First-principles data

According to rev-vdW-DF2, the band of the Zn-C stretch of CH2 bonded to C and Zn (one mode per cell) at the reacting site after the step ZnEt2 → ZnEt* + Et* on O/Ru(0001) at θ = 1/4 ML, hcp hollow sites, (2×2) (1.0 nm² surface cell) (remark: not checked against measurements; the product may have lower forms) has an infrared intensity (per cell, field normal to the surface) of 4.2 km/mol.
At the HSE level, a La vacancy neighboring Hf at the La position in hexagonal La2O3 [P-3m1] (charge +1, spin 1/2, about C1 symmetry, nucleus: La with 7 O at 2.27 to 2.82 Å, 2.63 Å from the atom with the most spin) (remark: a lower, rearranged state exists; the isotropic part lacks core polarization) shows an isotropic ¹³⁹La hyperfine coupling a of -10.6 MHz and an axial ¹³⁹La hyperfine coupling b (A∥ = a + 2b) of 0.82 MHz.
According to GGA-PBEsol, the band of the symmetric Si-C stretch of CH3 bonded to Si (mixed with the symmetric Si-O stretch of O bonded to two Si; the higher in wavenumber of 2 such; one mode per cell) at the reacting site after the step O-H* + SiMe3(NMe2) → O-SiMe3* + HNMe2 on Si0.5Ge0.5(100), with OH on each dimer's Si and H on its Ge, on alternate sides of the row (1.2 nm² cell) (remark: one random arrangement of the alloy; the product may have lower forms) has a mean length of the stretching bonds of 1.873 Å.
According to PBEsol on HSE06 geometries, Si at the Al position neighboring Mg at the Al position in sapphire (Al2O3) (charge +1, spin 1/2, about C1 symmetry, nucleus: Si with 6 O at 1.76 to 1.89 Å, part of the defect, 5.56 Å from the atom with the most spin) has a net spin on the atom (in its Voronoi cell) of 0.000 electrons.
According to HSE, an O vacancy neighboring Ti at the Zr position in monoclinic O2Zr [P21/c] (charge +1, spin 1/2, on the O site with 3 Zr at a mean 2.09 Å, about C1 symmetry, nucleus: Ti with 6 O at 1.95 to 2.33 Å, part of the defect and with the most spin) (remark: transition-metal guests' couplings missed their lab check; the orbital term is left out, and may be large) has an axial ⁴⁷Ti hyperfine coupling b (A∥ = a + 2b) of 16.4 MHz.
According to DD-PBE0 on HSE06 geometries, Hf on Ge's site next to interstitial H in α-quartz GeO2 [P3121] (charge 0, spin 1/2, about C1 symmetry, nucleus: Hf with 4 O at 1.91 to 2.02 Å, part of the defect, 3.07 Å from the atom with the most spin) (remark: this charge is never the stable one; the isotropic part lacks core polarization) has an isotropic ¹⁷⁷Hf hyperfine coupling a of 52.6 MHz and an axial ¹⁷⁷Hf hyperfine coupling b (A∥ = a + 2b) of 5.70 MHz.
According to r²SCAN+rVV10, polar orthorhombic (Pca21) ZrO2 with Lu on 6.25% of the cation sites and compensating vacancies on 1.56% of the O sites ((001) film at +2% biaxial strain, one quasi-random Zr30Lu2O63 cell, uniform polarization reversal with oxygen crossing the cation planes, through Pbcm) (remark: not checked against measurements) has a switching barrier of 141.9 meV per formula unit, an energy of the reversed state relative to the start, with the dopants left in place of 2.4 meV per formula unit and a spontaneous polarization (half the charge switched along c) of 68.9 μC/cm².
According to HSE06 on r²SCAN geometries, a Ga atom (bonded to 5 O at 1.89 to 2.01 Å) in amorphous indium gallium zinc oxide with an atomic ratio of In:Ga:Zn = 2:3:1 (quenched structure 6, no defects) (remark: such values missed their lab check; a learned potential made the glass) has a quadrupole coupling C_Q of ⁷¹Ga of -6.2 MHz.
According to r²SCAN, O-deficient orthorhombic Pca2_1 HfO2 with uncompensated vacancies on 1.56% of the O sites ((001) orientation, 0% equibiaxial strain, Hf32O63 simulation cell, homogeneous switching through the tetragonal (T) phase) (remark: not checked against measurements) has an energy of the reversed state relative to the start, with the dopants left in place of 0.0 meV per formula unit and a spontaneous polarization (half the charge switched along c) of 52.7 μC/cm².
According to ωB97M-V//r²SCAN+rVV10, the reaction Ca* + PMe3(g) → Ca(PMe3)* at a top Ca atom (originally bonded to 7 F) on CaF2(111) (1.52 nm² supercell) (remark: not checked against measurements) has a reaction energy of the ligand's uptake of -0.58 eV.
According to rev-vdW-DF2, the NH2-covered Al/Cu-terminated η2-CuAl(001) surface (axes b < c < a) (supercell area of 1.23 nm²) has a work function (0.8 per nm²) of 3.81 eV and a mean Bader charge per adsorbate (0.8 per nm²) of -0.85 e.
According to r²SCAN, an O atom (bonded to 4 In; 3.29 Å from the defect) at an O vacancy (charge 0; the missing O was bonded to 4 In; nearest metals In at 1.5 Å, In at 2.2 Å, In at 2.2 Å, In at 2.5 Å and In at 3.7 Å) in amorphous In-Ga oxide (In:Ga = 3:1) (remark: not checked against measurements; a learned potential made the glass; with the core hole its sign may differ) has an initial-state O 1s binding-energy shift (relative to its element's mean in the defect-free film) of 0.50 eV and an initial-state O 1s binding-energy shift (relative to the same atom without the defect) of 0.05 eV.
According to HISS, an ordinary Si–Si bond with additional Cl in the vicinity of the interface of SiO2 with (001) silicon (model 3) (d_int = 1.6 Å (in Si, from interface #1)) (remark: one site in one model; the passivant doesn't stay bonded at the defect; the defect moves or rebonds away from this site; its depth differs with its charge; the same calculation in HSE06 missed its lab check) has a transition level above valence band of Si (+1/0) of 0.36 eV and a transition level above valence band of Si (0/-1) of 1.11 eV.
According to harmonic transition-state theory on RPBE//rev-vdW-DF2, the reaction NiCp(NO)* → Ni(cyclo[CCHCHCHCH])(NO)* + H* on Al/Ni-terminated NiAl(110) precovered with 12.8 Al per nm² (supercell area of 0.94 nm²) (remark: the surface itself rearranges; the barrier may be too low, as DFT didn't follow the whole path; may be too fast, as any rise to the separated fragments isn't counted) has a log10 of the forward rate constant in s⁻¹ (200 °C) of -5.2, a log10 of the forward rate constant in s⁻¹ (300 °C) of -2.1, a log10 of the forward rate constant in s⁻¹ (400 °C) of 0.1 and a log10 of the reaction probability per collision from the gas (300 °C) of -3.4.
At the DD-PBE0 on HSE06 geometries level, Ge at the Si position neighboring F at the C position in 4H-CSi [P63mc] (4H polytype, charge 0, spin 1/2, on the hexagonal site of Si and the quasi-cubic site of C, about C1 symmetry, nucleus: C with 4 Si at 1.83 to 1.89 Å, 1.83 Å from the atom with the most spin) shows an isotropic ¹³C hyperfine coupling a of 24.9 MHz, an axial ¹³C hyperfine coupling b (A∥ = a + 2b) of 2.20 MHz and a net spin on the atom (in its Voronoi cell) of 0.032 electrons.
At the DD-r²SCAN level, Fe at the Ga position neighboring Be at the Ga position in β-Ga2O3 [C2/m] (lowest formation energy configuration for each q) (remark: not checked against measurements) shows a relaxation volume (charge -1, Fermi level at the valence band top) of -5.1 Å³ and a relaxation volume (charge -1, Fermi level at the conduction band bottom) of -12.3 Å³.
According to PBEsol ΔSCF on r²SCAN+rVV10 geometries, a surface Hf atom (bonded to 6 O, and to O of the adsorbate; 3.1 Å below the adsorbate-free surface's top heavy atom) beside the adsorbed product of the step O-H* + AlMe2(OiPr) → O-AlMe(OiPr)* + CH4 on amorphous HfO2 with 6.7 OH per nm² (coverage 0.84 per nm²) (remark: its lab check passed, but had no case like this; one small patch, and a learned potential made the glass; its calibration, in a metal, may not carry over; the product may have lower forms; less sure for a transition metal in a compound) has a core-level Hf 4f7/2 binding energy (from the vacuum level of the adsorbate-free surface, calibrated to one measured line) of 20.70 eV.
At the r²SCAN ΔSCF level, O on Sb's site in zinc-blende GaSb [F-43m] (charge +1, atom: Ga with 1 O at 2.02 Å and 3 Sb at 2.67 to 2.75 Å, 2.0 Å from the defect) (remark: such values missed their lab check, which had only other elements; one k-point can split like atoms by about 0.3 eV) shows a core-level Ga 2p binding-energy shift (relative to the perfect crystal) of 0.58 eV, an initial-state part of the Ga 2p shift (relative to the perfect crystal) of 0.40 eV and a final-state (screening) part of the Ga 2p shift (relative to the perfect crystal) of 0.18 eV.
According to PBEsol on HSE06 geometries, the model's 72 O atoms bonded to two Si in the amorphous SiO2 in a stack of a-SiO2 on (001)-oriented β-Ga2O3 (remark: atoms' shifts narrowly missed their lab check; one small model of the interface; includes this model's interface dipole) has a mean initial-state O 1s binding-energy shift (relative to the mean line inside the β-Ga2O3) of -0.59 eV, a lowest initial-state O 1s binding-energy shift (relative to the mean line inside the β-Ga2O3) of -0.94 eV and a highest initial-state O 1s binding-energy shift (relative to the mean line inside the β-Ga2O3) of 0.19 eV.
At the optB88-vdW//rev-vdW-DF2 level, the reaction Rh(EtCp)(chd)* → Rh(EtCp)* + chd* on Rh(211) precovered with 11.2 H per nm² (1.78 nm² cell, chd: 1,3-cyclohexadiene) (remark: the same calculation in rev-vdW-DF2 missed its lab check on clean surfaces' barriers) shows an energy of the transition state relative to the gas-phase reactant of -2.62 eV and an energy of the transition state less that on the clean surface, both relative to the gas of 0.88 eV.
According to r²SCAN + one-dimensional multiphonon theory with HSE06 coupling, Sn at the Y position in C-type O3Y2 (yttrium site having 6 oxygen neighbours, mean distance 2.28 Å, excess of spin-up over spin-down worth 1 μB at charge 0 and 0 μB at charge -1) (remark: one charge is never the lowest (negative U); such values missed their lab check badly, and real capture can be far faster) has a direct multiphonon capture cross-section at 300 K (electron capture at charge 0) of 4.1e-14 cm².
According to r²SCAN, a Ga atom (bonded to 5 O; 3.90 Å from the defect) at interstitial H (charge +1; as a hydroxyl; nearest metals Ga at 2.3 Å, Zn at 2.4 Å, Zn at 2.5 Å, Ga at 2.7 Å and Ga at 2.8 Å) in amorphous Ga-Zn-O with Ga:Zn = 1:1 (remark: such values missed their lab check; a learned potential made the glass) has a quadrupole coupling C_Q of ⁷¹Ga of -13.9 MHz and a field-gradient asymmetry η of 0.68.
At the r²SCAN+rVV10 level, w-AlN with 25% of the cation sites occupied by Mg and 25% by Hf (dopants in fully substituted c-axis columns) (Al24Mg12Hf12N48 cell at zero stress, uniform ferroelectric switching through the h-BN-like structure) shows a mean travel of the anions relative to the cations of 0.926 Å and an effective charge of an anion over its travel of -2.96 e.
According to r²SCAN+rVV10//rev-vdW-DF2, the reaction ZrCpCl3* + H* → ZrCl3* + CpH* on Al-terminated D023-ZrAl3(110) (remark: this method puts whole depositions too far uphill) has a reaction energy (each species adsorbed separately) of 0.87 eV.
At the r²SCAN ΔSCF on r²SCAN+rVV10 geometries level, an N atom (bonded to N, and to Co of the surface) of intact adsorbed N2 on bare (0001)-oriented cobalt surface (adsorbed at a surface density of 1.19 × 10¹⁴ per cm²) shows a core-level N 1s binding energy (from the Fermi level, calibrated to one measured line) of 400.11 eV.
At the LAK on r²SCAN geometries level, an O atom (bonded to 2 Ga and 1 Zn; 3.93 Å from the defect) at interstitial H (charge +1; as a hydroxyl; nearest metals Ga at 2.2 Å, Zn at 2.4 Å, Ga at 2.7 Å, In at 2.8 Å and In at 2.9 Å) in amorphous indium gallium zinc oxide with an atomic ratio of In:Ga:Zn = 1:4:1 (remark: such values missed their lab check; a learned potential made the glass) shows a quadrupole coupling C_Q of ¹⁷O of 4.70 MHz.
At the HSE level, Ni at the Al position in ordered AlSb0.125As0.875 [F-43m] (ordered alloy, 16e site, first shell of 3 As and 1 Sb atoms, mean neighbour distance 2.49 Å) shows a distance from the Ni atom to its nearest neighbour, As (charge 0) of 2.38 Å, a displacement of the Ni atom from the lattice site (charge 0) of 0.20 Å, a distance from the Ni atom to its nearest neighbour, As (charge -1) of 2.41 Å and a displacement of the Ni atom from the lattice site (charge -1) of 0.16 Å.
At the ωB97X-D3(BJ) level, the reactant complex of the gas-phase protolysis SnCl2 + HN(CH3)2 → Sn(N(CH3)2)Cl + HCl (singlet) shows a Sn-Cl distance (bond that the reaction breaks) of 2.40 Å, a Sn-Cl Mayer bond order (bond that the reaction breaks) of 0.85, a H-N distance (bond that the reaction breaks) of 1.02 Å, a H-N Mayer bond order (bond that the reaction breaks) of 0.94, a Sn-N distance (bond that the reaction forms) of 2.33 Å and a Sn-N Mayer bond order (bond that the reaction forms) of 0.38.
At the G0W0@ωB97X-D3(BJ)//ωB97X-D3(BJ) level, gaseous MeNHNH2 (name: methylhydrazine) shows a binding energy of occupied level 1 (counted from the highest, with levels of like energy grouped) of 9.6 eV, a binding energy of occupied level 2 (counted from the highest, with levels of like energy grouped) of 10.2 eV, a binding energy of occupied level 3 (counted from the highest, with levels of like energy grouped) of 13.9 eV, a binding energy of occupied level 4 (counted from the highest, with levels of like energy grouped) of 14.7 eV, a binding energy of occupied level 5 (counted from the highest, with levels of like energy grouped) of 16.0 eV and a binding energy of occupied level 6 (counted from the highest, with levels of like energy grouped) of 16.6 eV.
According to transition-state theory on HSE06-D3(BJ)//r²SCAN+rVV10, the ligand transfer F* + AlCl(CH3)2 → CH3* + AlFCl(CH3), which hands CH3 to a top In atom (originally bonded to 3 O and 3 F; already with 2 CH3 in place of as many F; already 2.7 Å from its original site) on fluorinated bixbyite In2O3(111) with 3.4 F/nm² (1.78 nm² supercell) (remark: r2SCAN+rVV10 missed its lab check on barriers; the barrier may be largely the molecule's release from another site; the products lie above the transition state; the reagent may bind far more strongly at the surface's O) has a log10 of the rate constant of crossing the barrier in s⁻¹ (from the adsorbed state, 150 °C) of -7.1, a log10 of the rate constant of crossing the barrier in s⁻¹ (from the adsorbed state, 250 °C) of -3.4 and a log10 of the rate constant of crossing the barrier in s⁻¹ (from the adsorbed state, 350 °C) of -0.9.
According to HSE, Hg at the Al position in wurtzite AlN [P63mc] (charge 0, spin 1/2, about C3v symmetry, nucleus: N with 4 Al at 1.91 to 1.92 Å, 5.25 Å from the atom with the most spin) has an isotropic ¹⁴N hyperfine coupling a of 4.79 MHz, an axial ¹⁴N hyperfine coupling b (A∥ = a + 2b) of 1.42 MHz, a quadrupole coupling eQVzz/h of ¹⁴N of 0.22 MHz, a field-gradient asymmetry η of 0.00, a net spin on the atom (in its Voronoi cell) of 0.027 electrons and a net s spin on the atom (in its PAW sphere) of 0.002 electrons.
At the r²SCAN-D4/SMD//B3LYP-D4 level, the aqueous cleavage of the Ge-O bond of GeH2(GeH3)-OH (a cluster model of germanium) by F⁻ (associative attack at 1 molar etchant, with 3 more water molecules included explicitly) (remark: this method missed its lab check) shows a Gibbs energy of the product complex relative to the separated reactants (25 °C) of 78.5 kJ/mol.